MoSe₂, two-dimensional structure, uniaxially strained in-plane by -1.2%, normal to a shortest lattice vector by GFN1-xTB (tight binding) (remark: doubtful) -> hole mass (harmonic mean over directions) 1.110 m_e
trigonal WTiN₂ in P3m1, no. 156 by PET-OMat-S (machine-learned potential) -> formation energy -0.96 eV per atom